First-principles data

According to ωB97X-D3(BJ), the transition state of the gas-phase protolysis Nb(CH3)3Cl2 + HCOOH → Nb(HCOO)(CH3)3Cl + HCl (singlet path) has a breaking niobium–chlorine bond distance of 2.91 Å, a Mayer bond index of the breaking Nb···Cl bond of 0.39, a breaking hydrogen–oxygen bond distance of 1.36 Å, a Mayer bond index of the breaking H···O bond of 0.28, a forming Nb–O bond length of 2.07 Å and a BO_Mayer(Nb–O) of the forming bond of 0.55.